Crystal  Symmetry  Method  Remark  Energy relative to the composition-weighted average of RbN3 and RbP3 in their I4/mcm forms [meV/atom]
Rb2P3N3  #69  PBEsol+D3(BJ)  doubtful: it includes the strain energy of another functional's geometry  157.6